At the DFT-r2SCAN level, SrInGe (strontium indium germanide) (C2/m, #12) shows a colour parameter L* of 79, an a* value of 1, a b* of 0.00 and a chroma (C*<sub>ab</sub>) of 1.

According to DFT-r2SCAN, Sc5P4O (I4) has a colour parameter L* of 67, an a* value of 0.00, a b* of -1 and a chroma (C*<sub>ab</sub>) of 1.

At the DFT-r2SCAN level, SrY<sub>2</sub>InO (strontium yttrium indium oxide) (P4/mmm, #123) shows a colour parameter L* of 79, an a* value of -2, a b* of 9 and a chroma (C*<sub>ab</sub>) of 9.

According to DFT-r2SCAN, the La-Ag-Au compound La<sub>4</sub>Ag<sub>3</sub>Au (Pmm2, #25) has a colour parameter L* of 79, an a* value of 5, a b* of 14 and a chroma (C*<sub>ab</sub>) of 15.